F7 Na2 Ni1 V1 (Imma)
functional: DFT-r2SCAN
remark: not the ground state
largest on-site spin moment: 1.753 μ_B

ScTiSnN (P63mc)
functional: GAM
remark: doubtful: it includes the strain energy of another functional's geometry
formation enthalpy: -0.80 eV per atom

Ge1 Te4 Zn2 (I$\bar{4}$2m)
functional: DFT-PBEsol
formation enthalpy: -0.21 eV per atom

CaRhSiN (P4/nmm), neutral N-on-Si antisite, 32-atom cell, from the pure elements
functional: DFT-HSE06
remark: doubtful: it includes the strain energy of another functional's geometry
formation enthalpy: 4.07 eV

Be1 Hg1 Te5 Zn3 (100) (Imm2), 8.5 Å film
functional: N12
calculated lowest direct bandgap: 1.284 eV

ordered Hf$_{0.6}$Ti$_{0.4}$C (010) (Immm), 4.5 Å film
functional: DFT-PBEsol
DOS near E$_F$ (about ±0.2 eV): 0.196 states/eV per atom

Co2CuAl2 (R-3m), Ga substituting for Co, 1 in 14
functional: r2SCAN+rVV10
DOS near E$_F$ (about ±0.4 eV): 0.564 states/eV per atom
spin polarization near E$_F$: -41.29 %
largest on-site spin moment: 1.634 μ_B

C15 NbCr2 (Fd-3m), Bi substituting for Cr, 1 in 16
functional: DFT-r2SCAN
DOS near E$_F$ (about ±0.4 eV): 0.919 states/eV per atom

Ag8 Ni1 (110) (I4/mmm), 12.0 Å film
functional: DFT-r2SCAN
DOS near E$_F$ (about ±0.2 eV): 0.306 states/eV per atom

B4P3As (I-42m)
functional: evGW0@PBEsol
calculated band gap: 1.79 eV

WPd4Au (Pmmm)
functional: r2SCAN+D3(BJ)-ATM+SOC
DOS near E$_F$ (about ±0.2 eV): 0.533 states/eV per atom

Pd1 S4 Sn1 (P2/m), ultrathin sheet, 1 layer
functional: r2SCAN+D3(BJ)
cleaving energy: 0.36 J/m^2

In2 Se5 (100) (I4/m), 10.9 Å film
functional: PET-MAD-S 1.6 (machine-learned potential)
surface energy γ: 0.20 J/m^2

ordered AlP$_{0.5}$As$_{0.5}$ (Pca2$_1$)
functional: DFT-r2SCAN
formation enthalpy: -0.50 eV per atom

As5 Ga4 In2 P1 (P3m1)
functional: MACE-MPA-0 (machine-learned potential)
formation enthalpy: -0.30 eV per atom

As4 Ga4 In1 Sb1 (Imm2)
functional: DFT-HSE06
calculated lowest direct bandgap: 0.613 eV